Within HSE06 hybrid DFT, Sn-site Nb (NbSn) in thoreaulite (Ta2SnO6) (substituted fraction x = 1/4) is found to have a calculated maximum gap around the Fermi energy of 1.878 eV, a calculated highest occupied to lowest unoccupied eigenvalue gap of 1.064 eV and a total magnetization of the cell of 3 μB.

Within DFT-LDA, Cu-site Al (AlCu) in CuBC4N4 (P-43m, cubic) (substituted fraction x = 1/4) is found to have a total magnetization of the cell of 2 μB and a largest single-site spin moment (m_max) of 0.238 μB.

Within r2SCAN meta-GGA, Na3NiF6 (P21/c) is found to have a largest single-site spin moment (m_max) of 0.865 μB.

Within BEEF-vdW, ordered Ba0.5Sr0.5Ir (Pmc21, orthorhombic) is found to have an atomic volume of 30.2 Å³/atom.

Within rMS-RPBEl, neutral antisite Ru on the Zr sublattice (RuZr) (11-fold site) in ZrRuSi (Cc, monoclinic) (36 atoms/cell) (remark: doubtful: the average over energy may be far from the value at the Fermi level itself, and can even change the other way) is found to have a D(E) averaged from about 0.4 eV below to about 0.4 eV above EF of 0.429 states/eV per atom.

Y2ZrAs3 (I4/mmm, tetragonal) was studied in DFT-LDA (remark: doubtful: it includes the strain energy of another functional's geometry), where its ΔHf equals -1.44 eV per atom.

Within r2SCAN meta-GGA, the (10-10) facet of YbCuBi (P63mc, hexagonal) (4.0 Å thick layer) is found to have an average nearest-neighbour interatomic distance of 2.683 Å, a film thickness measured between the outermost atomic centers of 2.771 Å and a minimum atomic pair distance r_min of 2.552 Å.

Ir3Rh3TiAl (Fmmm, orthorhombic) was studied in HSE06 hybrid DFT, where its ΔHf equals -0.69 eV per atom.